First-principles data

Task: estimate the PBEsol result for Cu3Ag5 (space group P4/mmm, No. 123) (uniaxial strain ∥ [110]: -1.5%).
Answer: lowest optical phonon at the zone centre (negative if imaginary) 49.86 cm⁻¹

Q: What does HSE06 give for In3TiN4 (space group Pm, No. 6)?
A: The lowest optical phonon at the zone centre (negative if imaginary) is 86.11 cm⁻¹.